Task: estimate the r2SCAN meta-GGA result for AlZn2AgLa (Imm2, #44).
Answer: plasma frequency 4.97 eV, √⟨v_F²⟩ 5.93 ×10⁵ m/s, ρ·λ 12.8 ×10⁻¹⁶ Ω m², minimum plasma energy ħω_p 4.76 eV, largest intraband plasma frequency 5.26 eV and ρ × λ (best axis) 12.2 ×10⁻¹⁶ Ω m²

Task: estimate the r2SCAN meta-GGA result for Ni4VNb4P4 (I4/m, #87).
Answer: plasma frequency 2.46 eV, √⟨v_F²⟩ 2.57 ×10⁵ m/s, ρ·λ 22.0 ×10⁻¹⁶ Ω m², minimum plasma energy ħω_p 2.38 eV, largest intraband plasma frequency 2.60 eV and ρ × λ (best axis) 19.6 ×10⁻¹⁶ Ω m²